Calculated properties

Q: What does HSE06 ΔSCF on r2SCAN+rVV10 geometries give for a C atom (bonded to 2 O, and to O and Hf of the surface) of intact adsorbed CO2 on bare monoclinic HfO2(001) (coverage 0.95 per nm²) (remark: not checked against measurements; the surface is metastable, as it has a lower form; less sure, as electrons probably drifted into a level that the hole pulls down)?
A: The C 1s binding energy shift relative to C bonded to 2 O in gas-phase CO2 is -1.73 eV.

Task: estimate the transition-state theory on r2SCAN+rVV10 result for the reaction Si-O + HF → Si-F + H-O of one molecule with one Si-O bond in amorphous-phase Y2Si2O7 (for one 1.57 Å Si–O bond chosen for a low-energy transition state, attacked Si bonded to 4 O, leaving O bonded to 1 Si and 2 Y at 125° and 140° to that bond) (remark: not checked against measurements; a learned potential made the glass; other bonds change too; the search is unsure in glasses with a metal; the highest of 2 saddles; includes the molecule's move from another atom, where it may react more easily; the attacked bond doesn't fully break; no tunnelling or back reaction).
Answer: log10 of the rate constant in s⁻¹ from the pre-reaction complex at 400 °C 11.3 and log10 of the rate constant in s⁻¹ from the pre-reaction complex at 900 °C 12.1

Q: What does r2SCAN meta-GGA give for Ni solute occupying a host-atom site in the Σ5 (310)/[001] symmetric tilt GB of fcc Cu (40-site bicrystal (narrowest width 3.6 Å, GBs 12 Å apart) with one Ni per 0.20 nm² of GB, stretched normal to the GB plane at 0 K with the lateral cell vectors frozen, strain defined with respect to the clean GB cell's length) (remark: the boundary hardly binds this guest, so it's unlikely to reach this coverage)?
A: The d(Cu–Cu) of the most-stretched pair at ε = 0% is 2.93 angstrom and the radius of the largest empty sphere between nuclei at 0% strain is 2.0 angstrom.

Q: What does r2SCAN + transition-state theory give for an O vacancy in amorphous In2O3 (180-atom sample no. 2) (remark: a learned potential made the glass; not checked against measurements; corrected for the glass's own relaxation)?
A: The activation energy of the defect diffusion coefficient, charge +2, 100–400 °C is 1.38 eV and the base-10 logarithm of the diffusivity prefactor D0 in cm²/s in the +2 charge state, 100–400 °C is -1.0.

Task: estimate the HSE06 on r2SCAN geometries result for an O atom (bonded to 4 In; 3.80 Å from the defect) at an O vacancy holding two H (charge 0; as two H on metals; the missing O was bonded to 3 In and 1 Zn; nearest metals In at 2.0 Å, Zn at 2.3 Å, In at 2.5 Å, In at 2.5 Å and Zn at 2.6 Å) in amorphous multicomponent oxide with In, Ga and Zn cations in a mole ratio of 2:1:3 (remark: such values missed their lab check; a learned potential made the glass).
Answer: ¹⁷O C_Q -2.74 MHz

Q: What does HSE06 hybrid DFT give for oxygen at the arsenic position in luzonite AlAs4Ga3 (chemically ordered alloy)?
A: The nearest-neighbor O-Al distance (charge state +1) is 1.85 angstrom, the O dopant offset from the lattice site at q = +1 is 0.49 angstrom, the nearest-neighbor O-Al distance (charge state -1) is 1.73 angstrom and the O dopant offset from the lattice site at q = -1 is 0.93 angstrom.

Task: estimate the TASK result for interstitial H near the interface of Si3N4 on GaN(1-100) (3.4 Å into the amorphous Si3N4 from interface 2, bonded to 1 N at charge +1, bonded to 1 Si at charge -1) (remark: one site in one model; one charge is only metastable; not converged with the cell's size; the same calculation in HSE06 missed its lab check).
Answer: thermodynamic charge-state transition energy (+1/-1) from the valence band top of GaN 3.28 eV

Q: What does G0W0@ωB97X-D3(BJ)//ωB97X-D3(BJ) give for gaseous Pd(NH2)(acac) (name: (acetylacetonato)(amido)palladium) (remark: not checked against measurements)?
A: The ionization energy of occupied level 19, counted from the highest, degenerate levels grouped is 22.7 eV, the ionization energy of occupied level 20, counted from the highest, degenerate levels grouped is 24.0 eV, the ionization energy of occupied level 21, counted from the highest, degenerate levels grouped is 24.7 eV, the ionization energy of occupied level 22, counted from the highest, degenerate levels grouped is 25.4 eV and the ionization energy of occupied level 23, counted from the highest, degenerate levels grouped is 31.6 eV.

Q: What does DFT (PBEsol) give for Co (P63/mmc, no. 194) (one-dimensional strain normal to (11-20), laterally clamped) (remark: past the first instability in PBEsol)?
A: The true tensile stress at 48% strain is 34.5 GPa, the true tensile stress at 49.5% strain is 34.6 GPa, the true tensile stress at 50.2% strain is 34.7 GPa, the true tensile stress at 51% strain is 34.6 GPa, the true tensile stress at 54% strain is 34.7 GPa and the true tensile stress at 57% strain is 34.5 GPa.

Task: estimate the r2SCAN meta-GGA result for an O atom (bonded to 1 Ga and 2 Zn; to 1 Ga and 3 Zn without the defect; 3.29 Å from the defect) at an O vacancy holding one H (charge +1; as H on metal; the missing O was bonded to 3 Ga; nearest metals Ga at 1.8 Å, Ga at 1.9 Å, Ga at 2.5 Å, Zn at 3.4 Å and Zn at 3.6 Å) in non-crystalline Ga-Zn oxide of metal composition Ga:Zn = 1:2 (remark: such values missed their lab check; a learned potential made the glass; includes a lasting rearrangement of the glass).
Answer: ¹⁷O C_Q 5.60 MHz and η (EFG) 0.35

Task: estimate the ωB97M-V/SMD//B3LYP-D4 result for the first intermediate in the aqueous cleavage of the Sc-O bond of ScCl2(H2O)-OSc(OH)2(H2O) (a cluster model of Sc2O3) by H2O2 (keeping its O-O bond) (3 further explicit waters, etchant at 1 mol/L, a path on which the metal first binds the new group; at this point: with the bond whole and a new group other than water on the metal).
Answer: WBI of the Sc–O bond to the leaving group 0.52, intrinsic atomic orbital partial charge on the central scandium atom 1.15 e and leaving-oxygen IAO charge -0.81 e

Q: What does transition-state theory with Eckart tunneling on PBE0-D3(BJ)//ωB97X-D3(BJ) give for the gas-phase protolysis MoO2(acac)2 + HCl → MoO2(acac)Cl + Hacac (Hacac: acetylacetone (enol), acac: acetylacetonate) (remark: the same calculation in ωB97M-V missed its lab check on rates)?
A: The log10 of the bimolecular rate constant in cm³/(molecule·s) at 100 °C (high-pressure limit) is -17.6, the log10 of the bimolecular rate constant in cm³/(molecule·s) at 200 °C (high-pressure limit) is -16.7, the log10 of the bimolecular rate constant in cm³/(molecule·s) at 300 °C (high-pressure limit) is -16.0 and the log10 of the bimolecular rate constant in cm³/(molecule·s) at 400 °C (high-pressure limit) is -15.6.

Q: What does optB88-vdW//rev-vdW-DF2 give for the reaction Si2H6* → 2 SiH3* on Ni-terminated δ-Ni2Si(100) (axes b < a < c) precovered with 13.4 Si per nm² (slab cell with a surface area of 1.05 nm²) (remark: the same calculation in rev-vdW-DF2 missed its lab check on clean surfaces' barriers)?
A: The activation barrier relative to the adsorbed reactant is 1.31 eV and the transition-state energy relative to the gas-phase reactant is 0.78 eV.

Task: estimate the ωB97M-V//r2SCAN+rVV10 result for the etch reaction ZnCl2(s) + HI(g) → ZnClI(g) + HCl(g) of bulk ZnCl2 (Pna21) (remark: only r2SCAN+rVV10 has a lab check's verdict).
Answer: overall ΔE per removed atom 1.30 eV

Q: What does r2SCAN+rVV10 give for Ce:Hf0.5Zr0.5O2 in the antipolar Pbca phase, 12.5 cation% Ce (polar-phase (111) in-plane lattice, ε∥ = +2%, this phase in its lowest-energy epitaxial orientation, single quasirandom Hf14Zr14Ce4O64 supercell)?
A: The effective coordination number (ECN) of Ce is 6.8, the mean Ce bond length is 2.284 angstrom, the effective coordination number (ECN) of Hf is 6.8, the mean Hf bond length is 2.155 angstrom, the effective coordination number (ECN) of Zr is 6.8 and the mean Zr bond length is 2.167 angstrom.

Q: What does r2SCAN+rVV10//rev-vdW-DF2 give for Al-terminated NiAl(100) with an adlayer of F atoms (slab cell with a surface area of 1.0 nm²) (remark: not checked against measurements)?
A: The average formation energy per adsorbed species at 1.0 per square nanometre, relative to F2 in the gas phase is -5.11 eV, the average formation energy per adsorbed species at 4.0 per square nanometre, relative to F2 in the gas phase is -5.03 eV, the average formation energy per adsorbed species at 6.0 per square nanometre, relative to F2 in the gas phase is -5.03 eV, the average formation energy per adsorbed species at 8.0 per square nanometre, relative to F2 in the gas phase is -4.99 eV, the average formation energy per adsorbed species at 10.0 per square nanometre, relative to F2 in the gas phase is -4.98 eV and the average formation energy per adsorbed species at 12.1 per square nanometre, relative to F2 in the gas phase is -4.94 eV.